DFT results

ωB97X-D3(BJ) run on the gas-phase ligand exchange SiH(N(CH3)2)3 + BH3 → SiH2(N(CH3)2)2 + BH2N(CH3)2 finished: reaction entropy change ΔS at 298 K and a pressure of 1 bar = 23.2 J/(mol K), change in zero-point energy on reaction = 10.7 kJ mol⁻¹
ωB97X-D3(BJ) run on protonolysis reaction HfH2(CH3O)2(g) + H2(g) → HfH3(CH3O)(g) + CH3OH(g) finished: reaction entropy change ΔS at 298 K and a pressure of 1 bar = 20.3 J/(mol K), change in zero-point energy on reaction = 14.2 kJ mol⁻¹